Within r2SCAN, MgHf₂C [R3m] is found to have an elastic stiffness coefficient c13 of 33.34 GPa, an elastic stiffness coefficient c33 of 187.0 GPa, an elastic stiffness coefficient c44 of 13.01 GPa and a Voigt-Reuss-Hill Poisson ratio ν_VRH of 0.345. Within r2SCAN, AgScSe₂ [P3m1] is found to have an elastic stiffness coefficient c13 of 49.27 GPa, an elastic stiffness coefficient c33 of 105.0 GPa, an elastic stiffness coefficient c44 of 9.57 GPa, a Voigt-Reuss-Hill Poisson ratio ν_VRH of 0.375, a longitudinal sound velocity vl (polycrystalline) of 4.004 km/s and an aggregate shear-wave velocity VS of 1.793 km/s. Rb₂GeBr₂I₂ [I4/mmm] was studied in PBEsol, where its elastic stiffness coefficient c13 equals 5.96 GPa, its elastic stiffness coefficient c33 equals 28.57 GPa, its elastic stiffness coefficient c44 equals 2.80 GPa, its Voigt-Reuss-Hill Poisson ratio ν_VRH equals 0.314, its longitudinal sound velocity vl (polycrystalline) equals 2.512 km/s and its aggregate shear-wave velocity VS equals 1.308 km/s. Within PBEsol, Cd₂MgSSe₂ [P3̄m1] is found to have an elastic stiffness coefficient c13 of 50.17 GPa, an elastic stiffness coefficient c33 of 118.8 GPa, an elastic stiffness coefficient c44 of 39.02 GPa, a median optical excitation energy of 4.402 eV, a Voigt-Reuss-Hill Poisson ratio ν_VRH of 0.281 and a longitudinal sound velocity vl (polycrystalline) of 4.593 km/s. ZrIr₂Au [P4/mmm] was studied in vdW-DF-cx, where its elastic stiffness coefficient c13 equals 208.2 GPa, its elastic stiffness coefficient c33 equals 367.9 GPa, its elastic stiffness coefficient c44 equals 156.1 GPa, its Voigt-Reuss-Hill Poisson ratio ν_VRH equals 0.295, its longitudinal sound velocity vl (polycrystalline) equals 4.915 km/s and its aggregate shear-wave velocity VS equals 2.649 km/s. Within PBEsol, NbPd₂Al [P4/mmm] is found to have an elastic stiffness coefficient c13 of 168.1 GPa, an elastic stiffness coefficient c33 of 257.6 GPa, an elastic stiffness coefficient c44 of 119.5 GPa, a Voigt-Reuss-Hill Poisson ratio ν_VRH of 0.321, a longitudinal sound velocity vl (polycrystalline) of 5.691 km/s and an aggregate shear-wave velocity VS of 2.924 km/s. TaNb₂TiCo₈ [P3m1] was studied in PBEsol, where its elastic stiffness coefficient c13 equals 163.6 GPa, its elastic stiffness coefficient c33 equals 431.8 GPa, its elastic stiffness coefficient c44 equals 74.66 GPa, its largest on-site spin moment equals 0.642 μB, its Voigt-Reuss-Hill Poisson ratio ν_VRH equals 0.316 and its longitudinal sound velocity vl (polycrystalline) equals 6.163 km/s. Within r2SCAN, LaTlSe₂ [R3̄m] is found to have an elastic stiffness coefficient c13 of 26.68 GPa, an elastic stiffness coefficient c33 of 55.50 GPa, an elastic stiffness coefficient c44 of 22.86 GPa, a Voigt-Reuss-Hill Poisson ratio ν_VRH of 0.275, a longitudinal sound velocity vl (polycrystalline) of 3.207 km/s and an aggregate shear-wave velocity VS of 1.787 km/s. MgSn₃C₄N₈ [R3̄m] was studied in PBEsol, where its elastic stiffness coefficient c13 equals 60.16 GPa, its elastic stiffness coefficient c33 equals 192.9 GPa, its elastic stiffness coefficient c44 equals 20.30 GPa, its Voigt-Reuss-Hill Poisson ratio ν_VRH equals 0.343, its longitudinal sound velocity vl (polycrystalline) equals 5.177 km/s and its aggregate shear-wave velocity VS equals 2.534 km/s. Within PBEsol, BeHgSnSe4 [I-4] is found to have an elastic stiffness coefficient c13 of 33.34 GPa, an elastic stiffness coefficient c33 of 55.62 GPa, an elastic stiffness coefficient c44 of 28.73 GPa, a Voigt-Reuss-Hill Poisson ratio ν_VRH of 0.287, a longitudinal sound velocity vl (polycrystalline) of 3.244 km/s and an aggregate shear-wave velocity VS of 1.773 km/s. Fe₅GaSi₂ [I4/mmm] was studied in LDA, where its elastic stiffness coefficient c13 equals 189.3 GPa, its elastic stiffness coefficient c33 equals 430.7 GPa, its elastic stiffness coefficient c44 equals 173.5 GPa, its largest on-site spin moment equals 2.154 μB, its E_MAE (easy axis > 0) equals -0.005 meV per atom and its MAE per unit volume (positive for easy-axis anisotropy) equals -0.078 MJ/m³. Within BEEF-vdW, ZrCdMg2 [P4/mmm] is found to have an elastic stiffness coefficient c13 of 49.48 GPa, an elastic stiffness coefficient c33 of 80.15 GPa, an elastic stiffness coefficient c44 of 51.50 GPa and a Voigt-Reuss-Hill Poisson ratio ν_VRH of 0.305. K₂HgSiSe₄ [I4̄2m] (same cell size and shape as K₂HgGeSe₄) was studied in PBEsol, where its elastic stiffness coefficient c13 equals 8.68 GPa, its elastic stiffness coefficient c33 equals 70.81 GPa, its elastic stiffness coefficient c44 equals 6.66 GPa, its Voigt-Reuss-Hill Poisson ratio ν_VRH equals 0.295, its longitudinal sound velocity vl (polycrystalline) equals 2.772 km/s and its aggregate shear-wave velocity VS equals 1.496 km/s. Within PBEsol, ordered Mg₀.₅Zn₀.₅Se₀.₂₅Te₀.₇₅ [P4̄m2] is found to have an elastic stiffness coefficient c13 of 37.94 GPa, an elastic stiffness coefficient c33 of 62.97 GPa, an elastic stiffness coefficient c44 of 18.83 GPa, a median optical excitation energy of 4.730 eV, a Voigt-Reuss-Hill Poisson ratio ν_VRH of 0.341 and a longitudinal sound velocity vl (polycrystalline) of 3.807 km/s. CrCoPd₆ [P4/mmm] was studied in PBEsol (remark: not the ground state), where its elastic stiffness coefficient c13 equals 162.7 GPa, its elastic stiffness coefficient c33 equals 247.1 GPa, its elastic stiffness coefficient c44 equals 106.0 GPa, its largest on-site spin moment equals 2.813 μB, its Voigt-Reuss-Hill Poisson ratio ν_VRH equals 0.329 and its longitudinal sound velocity vl (polycrystalline) equals 5.140 km/s. ordered CoNiGe₀.₅Si₀.₅ [P4mm] (same cell size and shape as Pt₂Ni₂GeSi) was studied in r2SCAN, where its elastic stiffness coefficient c13 equals 75.63 GPa, its elastic stiffness coefficient c33 equals 208.5 GPa, its elastic stiffness coefficient c44 equals 50.85 GPa, its largest on-site spin moment equals 1.314 μB, its Voigt-Reuss-Hill Poisson ratio ν_VRH equals 0.300 and its longitudinal sound velocity vl (polycrystalline) equals 4.744 km/s.